{"compound": "LiNbO3-type ZnSnO3", "space_group": "R3c", "system": "Ir substituting for Sn, 1 in 8", "method": "r2SCAN+rVV10", "net μ_spin per cell [Bohr magnetons]": 1, "largest atomic spin magnetic moment [Bohr magnetons]": 0.575}